rutile O₂Ti (P4₂/mnm, No. 136), Fe_Ti, M_tot = 5 μ_B at q = -1, M_tot = 4 μ_B at q = -2
functional: HSE06
remark: the carrier changes its orbital on the way; depends on the cell's size; such barriers missed their lab check, and real ones can be far lower
Marcus capture barrier (electron capture at charge -1): 0.00 eV

bixbyite In₂O₃ (Ia-3, No. 206), Zr_In-Oᵢ pair, charge 0, spin 1/2, on the In site with 6 O at a mean 2.19 Å, about C1 symmetry, nucleus: In with 6 O at 2.13 to 2.27 Å, 3.11 Å from the atom with the most spin
functional: DD-PBE0 on HSE06 geometries
remark: this charge is never the stable one
quadrupole coupling eQVzz/h of ¹¹⁵In: 168 MHz
net spin on the atom (in its Voronoi cell): -0.003 electrons